Q: What does r2SCAN ΔSCF give for an Al atom (bonded to 1 N at 2.07 Å and 5 Ti at 2.65 to 3.00 Å; bonded to the added N; in the electrode's outer plane) at interstitial N (0.3 Å outside the electrode's outer plane) in a stack of metal-insulator-metal stack (amorphous HfO2, Ti3AlC(001) electrodes) (remark: atoms' shifts narrowly missed their lab check; one small model of the interface; the stack's own moments are left out; the frozen core made Al's shifts 12% off in test molecules)?
A: The core-level Al 2p binding-energy shift (relative to the same atom without the defect) is 0.50 eV.